According to r2SCAN, Li in an interstitial position neighboring a S-for-O substitution in B4 zinc oxide (charge +1, atom: Zn with 3 O at 1.90 to 2.03 Å, 1 S at 2.27 Å and 1 Li at 2.45 Å, 2.3 Å from the defect) has a ground-state q_Bader(Zn) of 1.17 e and a shift in the QTAIM atomic charge of Zn from its value in the defect-free crystal of -0.10 e.